Computed values

Calculations on an In atom (bonded to 5 O at 2.04 to 2.24 Å) (the lower in coupling of 2 such) in a-InGaZnO₄ model prepared by cooling at 270 K/ps (defect-free, quenched sample 3) with r2SCAN with semicore states (remark: such values missed their lab check, which had only other elements; a learned potential made the glass) yield a ¹¹⁵In C_Q of -253 MHz.